Simulation summary

Q: What does rev-vdW-DF2 give for the reaction Ti(NH)F<sub>2</sub>* + H* → Ti(NH)F* + HF* on the N/Ti-terminated TiN(100) surface (remark: freeing the products takes more than this barrier; a reactant or product has no intact minimum)?
A: The length of the breaking Ti-F bond in the transition state is 3.07 angstrom, the d(F–H) at the transition state for the incipient bond is 0.99 angstrom, the imaginary frequency of the transition state (magnitude, rigid slab) is 82 cm^-1, the transition-state net Bader charge of the adsorbate is -0.36 e and the zero-point energy correction to the forward activation energy is 0.08 eV.